Simulation summary

The P vacancy in chalcopyrite Ga2AsP in I-42d, #122 (growth conditions giving the lowest defect formation energy) was studied in r²SCAN with HSE06 band edges (remark: further charges may be stable), where its defect formation energy at the valence band maximum (q = -3) equals 6.94 eV.